DFT results

oxygen interstitial near the interface between monoclinic HfO2(001) and amorphous SiO2 (0.1 Å into the monoclinic HfO2 from interface 1, bonded to 1 O at charge +2, bonded to 2 Si at charge -2) was studied in HSE06 (remark: one site in one model; a metastable level; includes a wider rearrangement of the stack; the defect moves or rebonds away from this site; not converged with the cell's size; its depth differs with its charge; this method missed its lab check; includes rebonding), where its unrelaxed (vertical) level for charge +1→0, measured up from the VBM of monoclinic HfO2 equals 5.29 eV, its relaxation energy after the vertical transition from charge +1 to 0 equals 3.92 eV and its configuration coordinate displacement ΔQ for the +1/0 transition equals 27.1 amu^½ Å.